Simulation summary

At the B3LYP-D4/C-PCM with no outer waters level, [Mn(C6H5N3)(H2O)5]²⁺ in aqueous solution (octahedral, sextet, ligand bound by 1 ring N, protonated at ring N; ligand, in any protonation state: benzotriazole) shows an O–H distance for the bond involving the most positive hydrogen atom of 0.971 Å, a ZPVE of 599.5 kJ mol⁻¹ and a coordination number of Mn of 6. According to rev-vdW-DF2, the surface reaction WO(OH)(ads) + H(ads) → WO(ads) + H2O(ads) on W(110) (remark: this method missed its lab check; the saddle is only one stage's, and another may be higher; DFT didn't follow the whole path) has an energy barrier measured from the isolated adsorbed reactants of 2.44 eV.